r2SCAN+rVV10 gives perovskite SrTiO$_{3}$:Bi,Li (1 Bi_Sr + 1 Li_Sr per 8 f.u.) (lowest-energy configuration found, relaxed to zero stress, space group P4mm) (remark: not checked against measurements) an effective co-ordination number of bismuth of 4.4, a maximum Bi displacement from the ideal position of 0.51 angstrom, an average distance from Li to its bonded neighbors of 2.075 angstrom, a shortest Li–ligand distance of 2.074 angstrom, an effective co-ordination number of lithium of 4 and a maximum Li displacement from the ideal position of 1.07 angstrom. r2SCAN+rVV10 predicts that bismuth-doped ZrO$_{2}$, monoclinic P21/c polymorph, 6.25% cation-site substitution, 1.56% of O sites vacant as compensation (no applied stress, one SQS realization with cell contents Zr$_{30}$Bi$_{2}$O$_{63}$) has an ECN(Bi) of 6.0, a mean bond length at Bi sites of 2.292 angstrom, an ECN(Zr) of 6.7, a mean bond length at Zr sites of 2.143 angstrom, an ECN(O) of 3.4 and a mean bond length at O sites of 2.148 angstrom.